DFT results

According to scalar-relativistic LDA, a free lanthanum atom (spin-polarized, lowest-energy state found) has a net number of unpaired spins of 1.
At the ωB97M-V/SMD//B3LYP-D4 with 12 explicit outer waters level, [Ni(SO<sub>3</sub>)(H<sub>2</sub>O)<sub>5</sub>] in water (octahedral, triplet, ligand bound by 1 O; ligand, in any protonation state: sulfite) shows a net intrinsic atomic orbital charge of the outer-sphere water molecules of 0.04 e.
At the r2SCAN level, an O atom (neighbours In at 2.11 Å (which has 4 O), In at 2.16 Å (6 O), In at 2.17 Å (5 O), In at 2.33 Å (6 O); 2.71 Å from the defect) at interstitial H (charge -1; as H on metal; nearest metals In at 1.8 Å, In at 2.1 Å, In at 2.7 Å, Zn at 3.1 Å and Zn at 3.4 Å) in amorphous In-Zn oxide (In:Zn = 2:1) (remark: such values missed their lab check; a learned potential made the glass; usually not the lowest form at this charge) shows a C_Q(¹⁷O) of 2.15 MHz and a quadrupole asymmetry parameter η of 0.44.
At the PBE0-D3(BJ)//ωB97X-D3(BJ) level, the gas-phase dissociative ionization e⁻ + TaCl4(OMe) → TaCl3(OMe)⁺ + Cl + 2 e⁻ (remark: not checked against measurements) shows a thermochemical reaction threshold ΔE(0 K) of 10.30 eV.
At the PBEsol on r²SCAN+rVV10 geometries level, the short-circuited TiN(111)/wz-Al<sub>0.67</sub>Sc<sub>0.33</sub>N(0001)/TiN(111) heterostructure with each electrode terminated by its Ti plane (8 cation planes thick, ordered alloy with zigzag chains of the rarer cation, rock-salt TiN strained to fit the film, single domain, with 1/3 N added for each outermost cation at its top interface, polarized away from the top interface) (remark: not checked against measurements; the electrode is strained by up to 5.6%; an interface reacted; includes any change in the interface's reconstruction) shows a formation energy with respect to the stoichiometric interface and N<sub>2</sub> at 0 K, without corrections of -1.06 eV per N added.
At the scalar-relativistic r²SCAN level, an isolated pair of neutral Co and Au atoms (lowest electronic state found, positive if the Au end is positive) shows a dipole moment at a separation of 1.4 Å of 0.60 D, a dipole moment at a separation of 1.5 Å of 0.08 D, a dipole moment at a separation of 1.6 Å of -0.38 D, a dipole moment at a separation of 1.8 Å of -1.29 D, a dipole moment at a separation of 2 Å of -1.69 D and a dipole moment at a separation of 2.2 Å of -2.06 D.
At the PBEsol level, anatase TiO2 with 1 Sc for Ti and 1 Cl for O in 8 formula units (lowest arrangement found, stress-free, space group P1) (remark: not checked against measurements; functionals give different space groups) shows a lowest Γ-point optical phonon frequency (24-atom cell, no LO-TO splitting) of 55 1/cm and a frequency of the highest zone-center optical mode (24 atoms per cell, no LO/TO splitting) of 814 1/cm.
According to optB88-vdW on rev-vdW-DF2 geometries, an ordered monolayer of the phosphonic acid C6H7O3P (R-PO(OH)2 → RPO3H* + ½ H2, R = phenyl) on bare Au(111) (3.92 molecules per nm², 2 per cell) (remark: not checked against measurements; noisy by about 0.05 eV; without the herringbone reconstruction) has a WF of the uncoated surface of 5.51 eV.
According to r²SCAN+rVV10//rev-vdW-DF2, Ir(CH2CHCH2)(CH2CHCH) adsorbed on Al/Ir-terminated IrAl(110) (remark: the same calculation in rev-vdW-DF2 missed its lab check) has a formation energy referenced to solid Ir and gas-phase CH<sub>4</sub> and H<sub>2</sub> of 5.38 eV.
According to RPBE-D3//r²SCAN+rVV10, NF3 adsorbed on fluorinated monoclinic ZrO2(-111), with 18.0 F per nm² (coverage 0.75 per nm², intact) (remark: not checked against measurements; the surface is metastable, as it has a lower form) has an E<sub>ad</sub> (negative values indicate attraction to the surface) of -0.04 eV.
According to r²SCAN+rVV10, XeF2 adsorbed on β-Si3N4(0001) with 6.0 NH2 and 6.0 NH per nm² (coverage 0.67 per nm², reacted: split into Xe (unbound), F (unbound) and F (on Si), 2 Xe-F bonds opened) has a dispersion component of the adsorption energy from the nonlocal correlation functional of -0.22 eV.
According to rev-vdW-DF2//r²SCAN+rVV10, the reaction H(g) + Cl* → HCl(g) (abstraction by a radical) at a surface C atom at a step's edge on otherwise H-covered 4H-SiC(0001) with bilayer steps (a neighbouring C bears H, 2.62 nm² cell) (remark: r2SCAN+rVV10 missed its lab check on barriers) has an activation energy with respect to the adsorbed reactant of 0.02 eV, an E<sub>TS</sub> relative to separated reactants of -0.07 eV, a reverse barrier from the adsorbed products of 1.48 eV and a ΔE‡_overall, largest rise from any state to a subsequent one, desorption step included of 0.16 eV.
At the ωB97M-V/C-PCM//B3LYP-D4 with no outer waters level, [Ru(NH<sub>3</sub>)<sub>2</sub>(H<sub>2</sub>O)<sub>4</sub>]^2+ + NH<sub>3</sub> <=> [Ru(NH<sub>3</sub>)<sub>3</sub>(H<sub>2</sub>O)<sub>3</sub>]^2+ + H<sub>2</sub>O (aqueous) (remark: the same calculation in ωB97M-V/SMD missed its lab check) shows a log10 of the association constant at 25 °C of 8.4.
At the ωB97X-D3(BJ) level, gaseous Hf(NH2)(NMe2)⁺ (doublet, cation of: amido(dimethylamido)hafnium) shows a zero-point vibrational energy (ZPVE) of 2.915 eV.
According to HSE06 on r²SCAN+rVV10 geometries, the antipolar Pbca phase of ZrO<sub>2</sub> with Bi substituted on 12.5% of the cation sites and 3.12% of the O sites vacant for charge compensation (cell and ions relaxed to zero stress, single Zr<sub>28</sub>Bi<sub>4</sub>O<sub>62</sub> SQS cell) (remark: not checked against measurements) has an energy relative to the polar o-phase (Pca2_1) of 11.1 meV per formula unit.
According to optB88-vdW//rev-vdW-DF2, the surface reaction C<sub>2</sub>H<sub>2</sub>_ads → CHC_ads + H_ads on single-crystal Ru(10-11) (remark: not checked against measurements) has a reaction energy at infinite separation of the adsorbed species of -0.20 eV.